Simulation summary

| Compound | Symmetry | Theory | Inverse range of the screening [Å⁻¹] |
|---|---|---|---|
| BeAl2O4 | P-3m1 | a fit to the RPA's screening (on r2SCAN's bands) | 1.52 |
| Ga2S3 | C2/m | a fit to the RPA's screening (on r2SCAN's bands) | 1.28 |
| Mg3Be8SnTe12 | P1 | a fit to the RPA's screening (on r2SCAN's bands) | 1.17 |
| NbKrF7 | P21/c | a fit to the RPA's screening (on r2SCAN's bands) | 1.33 |